crystal	system	theory	normal stress at 18% strain [GPa]
Ge_Cu substitutional defect at the Σ5(210)[001] STGB in fcc Cu	GB coverage of one Ge atom per 0.14 nm², uniaxial strain along the GB normal at 0 K with no lateral strain, 30-site bicrystal supercell, shortest dimension 3.6 Å, 12 Å between GBs, zero strain at the solute-free bicrystal length, positive in tension	r²SCAN	10.6